DFT results

Calculations on Ag3PdN (Pm-3m) with r²SCAN+rVV10 yield a N(E) within ~0.2 eV of EF of 0.110 states/eV per atom.
With MACE-MPA-0 (machine-learned potential), we obtain for Ta2GeP (Pc) a bulk modulus K of 176 GPa.